Calculated properties

Compound & System & Functional & Remark & Result \\
\hline
(101) surface of α-cristobalite SiO$_{2}$ with 4.9 fluorine atoms per square nanometer & etch step (*O)2SiF2 + H2O(g) → (*O)SiF2(OH) + *OH (H2O breaking the Si-O back bond; once the site has reacted with 1 HF), 1.63 nm² slab model & RPBE//r2SCAN+rVV10 & not checked against measurements & adsorption energy before reaction (negative if bound) 0.09 eV; reaction energy (from the separated reactants to the product) 0.39 eV; reaction energy (from the separated reactants to the product, at the best site found) -0.02 eV \\
clean Si(001)-2×1, with its top two layers of Ge & reaction SiH2Cl2(g) → SiHCl2* + H* (dissociative adsorption) at the two atoms of one dimer (bare Ge and bare Ge), 2.36 nm² cell & RPBE//r2SCAN+rVV10 & not checked against measurements & adsorption energy before reaction (negative if bound) 0.18 eV; reaction energy (from the separated reactants to the product) -0.77 eV \\
Si(111):H (1 H per top Si) & etch step (*Si)3SiBr + HF(g) → (*Si)2SiBrF + *SiH (HF breaking the Si-Si back bond), 1.15 nm² slab model & HSE06-D3(BJ)//r2SCAN+rVV10 & not checked against measurements & adsorption energy before reaction (negative if bound) -0.21 eV \\
uncovered monoclinic ZrO$_{2}$ ($\bar{1}$11) & etch step SF6(g) → F (on 1 Zr) + F (on 2 Zr) + SF4 (on 1 Zr), where the SF4 is held only through its F, with no bond from its S to the surface (SF6 breaking its S-F bond), A = 1.33 nm² per surface cell & r2SCAN+rVV10 & not checked against measurements & adsorption energy before reaction (negative if bound) -0.44 eV \\
Ge(100)(2×1) with two H atoms per dimer (one on each Ge) & etch step (*Ge)2(*GeH)GeF + HCl(g) → (*Ge)(*GeH)GeClF + *GeH (HCl breaking the Ge-Ge back bond), 1.28 nm² slab model & HSE06-D3(BJ)//r2SCAN+rVV10 with a ωB97M-V cluster correction & not checked against measurements & adsorption energy before reaction (negative if bound) -0.41 eV; reaction energy (from the separated reactants to the product) -0.10 eV \\
(0001) surface of β-Si$_{3}$N$_{4}$ with 6.0 NH$_{2}$ nm⁻² and 6.0 NH nm⁻² & etch step (*N)2(*NH)Si(CF3) + H2O(g) → (*N)2Si(CF3)(OH) + *NH2 (H2O breaking the Si-N back bond (to *NH)), A = 1.50 nm² per surface cell & RPBE//r2SCAN+rVV10 & not checked against measurements & adsorption energy before reaction (negative if bound) -0.02 eV; reaction energy (from the separated reactants to the product) 2.24 eV \\